We ran r²SCAN on Si substituting for Mo at the Σ3 (111)[1-10] symmetric tilt grain boundary in bcc Mo (one Si atom per 0.17 nm² of GB area, tension normal to the GB at 0 K, lateral lattice parameters fixed, 30-site bicrystal, minimum width 4.5 Å, GB spacing 14 Å, strain relative to the length of the clean bicrystal) (remark: not fully relaxed) and found that its centre-to-nearest-nucleus radius of the biggest void at 15% elongation is 2.8 angstrom and its largest lateral slip between neighbouring atoms (at 15% strain) is 0.4 Å.

We ran r²SCAN on the Σ3 (111)[1-10] symmetric tilt grain boundary in fcc Ir (pulled along its normal at 0 K with the lateral lattice held, 12-site bicrystal 2.7 Å across at its narrowest with boundaries 13 Å apart, 450 eV cutoff, strain counted from the clean bicrystal's length) (remark: not fully relaxed) and found that its centre-to-nearest-nucleus radius of the biggest void at 15% elongation is 2.3 angstrom and its largest lateral slip between neighbouring atoms (at 15% strain) is 0.6 Å.

We ran r²SCAN on the fcc Cu Σ5(310)[001] symmetric tilt grain boundary with substitutional Sb (one Sb atom per 0.20 nm² of GB area, tension normal to the GB at 0 K, lateral lattice parameters fixed, 40-site bicrystal, minimum width 3.6 Å, GB spacing 12 Å, strain relative to the length of the clean bicrystal) (remark: not fully relaxed) and found that its centre-to-nearest-nucleus radius of the biggest void at 18% elongation is 2.5 angstrom and its largest lateral slip between neighbouring atoms (at 18% strain) is 0.4 Å.

We ran r²SCAN on the Σ3 (111)[1-10] symmetric tilt grain boundary in fcc Rh (pulled along its normal at 0 K with the lateral lattice held, 12-site bicrystal 2.7 Å across at its narrowest with boundaries 13 Å apart, 450 eV cutoff, strain counted from the clean bicrystal's length) (remark: not fully relaxed) and found that its centre-to-nearest-nucleus radius of the biggest void at 15% elongation is 2.5 angstrom and its largest lateral slip between neighbouring atoms (at 15% strain) is 0.1 Å.

When Tl substituting for Au at the Σ7 (321)[-111] symmetric tilt grain boundary in fcc Au (one Tl atom per 0.32 nm² of GB area, tension normal to the GB at 0 K, lateral lattice parameters fixed, 44-site bicrystal, minimum width 5.1 Å, GB spacing 12 Å, strain relative to the length of the clean bicrystal) is calculated with r²SCAN (remark: not fully relaxed), the centre-to-nearest-nucleus radius of the biggest void at 15% elongation is 2.9 angstrom and the largest lateral slip between neighbouring atoms (at 15% strain) is 3.2 Å.

When Hg substituting for Al at the Σ7 (321)[-111] symmetric tilt grain boundary in fcc Al (one Hg atom per 0.30 nm² of GB area, tension normal to the GB at 0 K, lateral lattice parameters fixed, 52-site bicrystal, minimum width 4.9 Å, GB spacing 14 Å, strain relative to the length of the clean bicrystal) is calculated with r²SCAN (remark: not fully relaxed), the centre-to-nearest-nucleus radius of the biggest void at 18% elongation is 3.0 angstrom and the largest lateral slip between neighbouring atoms (at 18% strain) is 2.3 Å.